Simulation summary

3C-SiC in F-43m, cubic, Li_Si defect, -1 charge state with 2 unpaired e⁻ | HSE (remark: rough, as its electronic state depends on the k-points) | d(Li–C) to the closest C atom: 1.97 Å | spring constant for stretching between lithium and the closest carbon atom: 4.6 eV/Å² | Li–C distance to the 2nd nearest C atom: 1.98 Å | radial Li–C force constant k_r (2nd closest neighbouring C atom): 3.7 eV/Å² | distance from Li to each of its 3rd to 4th closest C neighbors: 2.13 Å | Li–C bond-stretching force constant k (3rd–4th closest C atoms): 2.1 eV/Å²